{"compound": "Fr2MnI2Cl4", "space_group": "I4/mmm", "system": "under biaxial strain of -0.5% in the (001) plane", "method": "HSE06", "volume [Å³/atom]": 37.7}
{"compound": "WIrCu", "space_group": "P4/nmm", "system": "fixed RuIrCu cell", "method": "PBEsol", "density of states within about 0.2 eV of the Fermi level [states/eV per atom]": 0.635, "Drude plasma energy (mean over directions) [eV]": 6.147, "Drude plasma energy (in the basal plane) [eV]": 6.833, "Drude plasma energy (along c) [eV]": 4.468, "resistivity times mean free path, ρλ (mean over directions) [10⁻¹⁶ Ω m²]": 7.415, "resistivity times mean free path, ρλ (in the basal plane) [10⁻¹⁶ Ω m²]": 5.971}
{"compound": "Ti2Cr3Mo", "space_group": "R-3m", "method": "MACE-MPA-0 (machine-learned potential)", "transverse speed of sound in a polycrystal [km/s]": 2.799, "elastic Debye temperature [K]": 386.6}
{"compound": "zinc-blende CoN", "system": "under 3 GPa", "method": "WC", "density of states within about 0.2 eV of the Fermi level [states/eV per atom]": 0.713, "mean Fermi velocity [10⁵ m/s]": 5.013}
{"compound": "BeCN2", "space_group": "I-4m2", "system": "under biaxial strain of +4.5% in the (001) plane", "method": "DD-r2SCANH", "theoretical smallest direct gap [eV]": 6.586}
{"compound": "NiCu", "space_group": "Pm-3m", "system": "on the lattice of PdCu", "method": "r²SCAN", "remark": "without LO-TO splitting", "highest zone-center phonon [cm-1]": 185}
{"compound": "CdHg2Zn3Se6", "space_group": "P3m1", "method": "PET-MAD-S 1.6+D3(BJ) (machine-learned potential)", "elastic constant C44 [GPa]": 17.16, "Poisson's ratio (Hill average)": 0.339, "longitudinal speed of sound in a polycrystal [km/s]": 3.560, "transverse speed of sound in a polycrystal [km/s]": 1.757, "elastic Debye temperature [K]": 199.5}
{"compound": "CuAlTe2", "space_group": "Pm", "system": "under 0.5 GPa", "method": "r2SCAN+D3(BJ)", "volume [Å³/atom]": 25.6}
{"compound": "ordered ReSTe0.75Se0.25", "space_group": "R3m", "system": "under biaxial strain of +1% in the (0001) plane", "method": "HSE06", "theoretical smallest direct gap [eV]": 1.049, "energy relative to the unstrained cell [meV/atom]": 2.264, "mean in-plane stress, positive in tension [GPa]": 1.868}
{"compound": "V4CoAg", "space_group": "P4/mmm", "method": "PBEsol+SOC", "density of states within about 0.2 eV of the Fermi level [states/eV per atom]": 1.138}
{"compound": "GeSi2", "space_group": "P3m1", "method": "r²SCAN", "formation energy [eV/atom]": 0.01}
{"compound": "La2Ag2SiGa", "space_group": "P3m1", "method": "PET-OMat-S (machine-learned potential)", "volume [Å³/atom]": 24.4}
{"compound": "ScPt2Ga", "space_group": "P63/mmc", "method": "r2SCAN+D3(BJ)-ATM", "density of states within about 0.2 eV of the Fermi level [states/eV per atom]": 0.551}
{"compound": "Al4CO4", "space_group": "Cmc21", "system": "[010] axis strained uniaxially by +1%", "method": "PBEsol", "remark": "without LO-TO splitting", "highest zone-center phonon [cm-1]": 888}
{"compound": "Mg5SSe4", "space_group": "I4/mmm", "system": "+1.5% biaxial strain in the (001) plane, other dimensions held", "method": "PBEsol", "static dielectric constant": 22.2}
{"compound": "TiNbNi2Zn2", "space_group": "P-3m1", "system": "[1-100] axis strained uniaxially by -2%", "method": "HSE06", "volume [Å³/atom]": 13.4}
{"compound": "ordered Mg0.25Zn0.75S0.25Te0.75", "space_group": "R3m", "method": "PBEsol", "formation energy [eV/atom]": -0.57}
{"compound": "Nb2C", "space_group": "P-3m1", "system": "+2.4% biaxial strain in the (10-10) plane", "method": "HSE06", "density of states within about 0.2 eV of the Fermi level [states/eV per atom]": 0.207, "mean Fermi velocity [10⁵ m/s]": 3.719, "energy relative to the unstrained cell [meV/atom]": 18.79, "mean in-plane stress, positive in tension [GPa]": 9.875}
{"compound": "Hf2SnS3Se3", "space_group": "P3m1", "system": "+3% biaxial (0001) strain at constant perpendicular cell length", "method": "r2SCAN+D3(BJ)", "remark": "without LO-TO splitting", "highest zone-center phonon [cm-1]": 327}
{"compound": "SrAg2Te2", "space_group": "P-3m1", "method": "LDA", "remark": "doubtful", "mean electronic relative permittivity": 10.07, "long-wavelength refractive index (mean over directions)": 3.174}
{"compound": "ordered Sn0.75Ge0.25O2", "space_group": "R-3", "method": "optB88-vdW", "theoretical smallest direct gap [eV]": 0.272}
{"compound": "ordered Hg0.4Cd0.6S0.8Se0.2", "space_group": "R3m", "method": "Stillinger-Weber (force field)", "volume [Å³/atom]": 25.5}
{"compound": "Ba2TaO4", "space_group": "I4/mmm", "method": "r²SCAN", "lattice constant a [Å]": 4.086, "lattice constant c [Å]": 13.42, "density [g/cm³]": 7.700, "mean distance to the nearest neighbour [Å]": 2.219, "shortest distance from Ta to its first shell of neighbours [Å]": 2.026, "longest distance from Ta to its first shell of neighbours [Å]": 2.043}
{"compound": "TiIrAs", "space_group": "P-62m", "method": "TPSS", "remark": "doubtful: it includes the strain energy of another functional's geometry", "formation energy [eV/atom]": -0.68}